Simulation summary

Compound & Symmetry & Theory & Remark & Result \\
\hline
YScZr$_4$V$_6$N$_6$ & Pmm2 & r2SCAN & - & maximum local magnetic moment 1.13 μ_B; volume magnetization μ$_{0M}$ 0.00 T; Fermi-level spin polarization magnitude 0.00 % \\
Cs$_2$K$_2$Ni$_3$F$_{10}$ & I4/mmm & r2SCAN+rVV10 & - & maximum local magnetic moment 1.68 μ_B; volume magnetization μ$_{0M}$ 0.00 T; energy advantage of parallel spin alignment over the best alternative arrangement -98 meV per magnetic atom \\
Cu3Mg16O19 & P1 & r2SCAN+U & the magnetic order is undecided & maximum local magnetic moment 0.72 μ_B; volume magnetization μ$_{0M}$ 0.10 T \\
Co$_3$Ni$_2$CuTe$_2$ & P3m1 & r2SCAN & the magnetic order is undecided & maximum local magnetic moment 2.15 μ_B; volume magnetization μ$_{0M}$ 0.64 T; Fermi-level spin polarization magnitude 24 %; energy advantage of parallel spin alignment over the best alternative arrangement 0.0 meV per magnetic atom \\